First-principles data

At the HSE level, BaGeF4 (space group C2/m) shows a computed band gap of 5.49 eV. At the r2SCAN+rVV10 level, TaNbO4Cl2 (space group P21/m) shows a computed band gap of 2.31 eV. According to TASK, La3ScO6 (space group R-3) has a computed band gap of 5.51 eV. At the r2SCAN+U level, CoThI₄Br₂ (space group #5) shows a computed band gap of 2.31 eV. According to GGA-PBEsol, NaCaCl₃ (space group #63) has a computed band gap of 4.96 eV. According to DD-RSH-CAM with spin-orbit coupling, Ba₂SbI (space group #166) has a computed band gap of 1.66 eV. According to GGA-PBE, Ti₃Sn₂B₄ (space group #187) has a computed band gap of 0.00 eV. At the r2SCAN0 level, BeCl₂ (space group #218) shows a computed band gap of 9.14 eV.